Simulation summary

1. (1 0 3)-oriented Cu5ZrB2 surface (space group Immm, orthorhombic): r2SCAN meta-GGA (remark: on (103), N next to Zr, H to B and Zr) kinetic barrier to dissociation of surface-bound NH3 with the r2SCAN meta-GGA 1.11 eV, r2SCAN saddle-point energy for NH3 dissociation -0.152 eV
2. (1 0 0)-oriented HgEu3O surface (space group Pm-3m, cubic): r2SCAN meta-GGA (remark: on the Eu2O side of (100), next to Eu) kinetic barrier to dissociation of surface-bound NH3 with the r2SCAN meta-GGA 0.83 eV, ΔE‡_diss from NH3(g) (r²SCAN) 0.28 eV, r²SCAN co-adsorption energy of adjacent NH3 fragments -1.67 eV, r2SCAN saddle-point energy for NH3 dissociation 0.277 eV